Task: estimate the r2SCAN+rVV10 result for Cs2AuZnO (P21/m).
Answer: principal EFG component V$_{zz}$ at the Au site -34.3 ×10²¹ V/m², EFG asymmetry parameter η at the Au site 0.78, magnitude of e²qQ/h at the Au site 454 MHz and frequency of the uppermost Au NQR line 249 MHz

Task: estimate the r2SCAN result for AuP (No. 74).
Answer: principal EFG component V$_{zz}$ at the Au site -59.6 ×10²¹ V/m², EFG asymmetry parameter η at the Au site 0.09, magnitude of e²qQ/h at the Au site 788 MHz and frequency of the uppermost Au NQR line 395 MHz